Simulation summary

* orthorhombic SnCuPd2 (space group Pmmm, No. 47), neutral H_i, periodic cell with 32 atoms: HSE12s density of states within about 0.4 eV of the Fermi level 0.354 states/eV per atom